Calculated properties

Formula  Space group  System  Method  Mean distance from C to 2 N neighbours (for the defect's C) [Å]  Net spin moment [μB]
beta-Si$_{3}$N$_{4}$  P6$_{3}$/m  substitutional C on the Si site paired with substitutional Ti on the Si site, defect charge 0, Cs point symmetry  r2SCAN meta-GGA  1.496  0